First-principles data

## PdNiF6 (R-3), (0001)-oriented surface, top layer half a plane of Ni, then 3 F
r²SCAN+U results
outer atoms move out from slab middle (Ni): -2.09 Å